First-principles data

formula & space group & functional & calculated band gap [eV] & measured \\
\hline
PtS2 & R-3m & HSE06 hybrid DFT & 1.50 & PtS2 (P-3m1): band gap = 0.95 eV \\
Fe1 Ir4 Ru4 & I4/mmm, #139 & r2SCAN meta-GGA & 0.00 & - \\
O12 Rb2 Si4 U1 & P$\bar{1}$, #2 & HSE06 hybrid DFT & 4.84 & - \\
Cu6 Mn1 S10 Y4 & P$\bar{1}$, #2 & HSE06 hybrid DFT & 2.41 & - \\
Bi2 Fe1 O6 & P4$_{2}$/mnm, #136 & HSE06 hybrid DFT & 0.00 & - \\
Cl7 I1 V3 & P3m1, #156 & HSE06 hybrid DFT & 0.88 & - \\
O12 P3 U2 & Cc, #9 & r2SCAN+U & 0.74 & - \\
Sb3AsTe3 & R-3m & HSE06 hybrid DFT & 0.00 & - \\